DFT results

Compound; Symmetry; System; experimental value; Method; Result
Fe4O5; Cmcm, orthorhombic; -; -; DFT-r2SCAN; "mass per unit volume 5.74 g cm⁻³; E_compound − E_competing phases 91 meV/atom; cohesive energy Ec 5.16 eV atom⁻¹"
PtBr2 (platinous bromide); P2_1/c, monoclinic; -; PtBr2 (phase not stated): density 6.65 g/cm³ (298 K), cohesive energy 2.96 eV per atom (heats of formation); r2SCAN+rVV10; "mass per unit volume 7.71 g cm⁻³; E_compound − E_competing phases 34 meV/atom; cohesive energy Ec 3.29 eV atom⁻¹"
Ru2MoSb; I4/mmm, tetragonal; without spin polarization; -; DFT-r2SCAN; V/N 15 A^3/atom
OsAsTe; P2_1, monoclinic; -; -; DFT-r2SCAN; enthalpy of formation -0.2 eV atom⁻¹